{"formula": "chalcopyrite-type CuPN₂", "case": "Ge_N, 1 of 16 replaced", "xc": "optB88-vdW", "remark": "doubtful: it includes the strain energy of another functional's geometry", "energy of substitution [eV]": 4.5}
{"formula": "Cd1 Li2 Sb1", "sg": "Fm3̄m, no. 225", "xc": "DFT-PBEsol", "remark": "doubtful", "⟨v_F⟩ [10⁵ m/s]": 9.817}
{"formula": "ZrSnPt3Se10", "sg": "P3m1", "case": "As substituting for Se (site 7 of 10), 1 in 30", "xc": "HSE06+D3(BJ)", "energy of substitution [eV]": 0.5}
{"formula": "Ag1 Al8 Y2", "sg": "Cmmm, no. 65", "case": "Zn_Al (site 2 of 3), 1 of 24 replaced", "xc": "DFT-r2SCAN", "density of electronic states g(E) within roughly 0.4 eV on either side of the Fermi level [states/eV per atom]": 0.302}